Calculated properties

## methylated a-SiO2 representing SiOCH, with surface densities of 2.8 nm⁻² for Si-CH3 and 1.4 nm⁻² for OH, RuO4 adsorbed on a full inhibitor layer of HCOOH (bound by HCOOH + OH* → CHO2* + H2O; 1.4 per nm²), A = 1.45 nm² per cell
transition-state theory on rev-vdW-DF2//r2SCAN+rVV10 results
remark: not checked against measurements; one patch of a glass that a learned potential made; the slab may have a lower form; with estimated vibrations
Arrhenius activation energy of molecular desorption at 250 °C: 0.28 eV
lg(k_des/s⁻¹), molecular desorption, T = 150 °C: 12.0
lg(k_des/s⁻¹), molecular desorption, T = 250 °C: 12.7

## beta-Si3N4 (0001) with 6.0 OH and 6.0 NH groups per nm², HfCl4 adsorbed on a full inhibitor layer of (dimethylamino)trimethylsilane (bound by SiMe3(NMe2) + H* → SiC3H9* + C2H7N; 2.0 per nm²), less one molecule per cell,, A = 1.50 nm² per cell
transition-state theory on rev-vdW-DF2//r2SCAN+rVV10 results
remark: not checked against measurements; the slab has a lower form; with estimated vibrations
Arrhenius activation energy of molecular desorption at 250 °C: 1.57 eV
lg(k_des/s⁻¹), molecular desorption, T = 150 °C: -0.7
lg(k_des/s⁻¹), molecular desorption, T = 250 °C: 2.9
lg(k_des/s⁻¹), molecular desorption, T = 350 °C: 5.3

## Ru(0001) (clean surface), CF3C2H4SH adsorbed, A = 1.01 nm² per cell
transition-state theory on r2SCAN+rVV10 results
Arrhenius activation energy of molecular desorption at 250 °C: 1.85 eV
log10 of the attempt frequency for molecular desorption in s⁻¹ at 250 °C: 18.5
lg(k_des/s⁻¹), molecular desorption, T = 150 °C: -3.5
lg(k_des/s⁻¹), molecular desorption, T = 250 °C: 0.7
lg(k_des/s⁻¹), molecular desorption, T = 350 °C: 3.5
lg(k_des/s⁻¹), molecular desorption, T = 450 °C: 5.6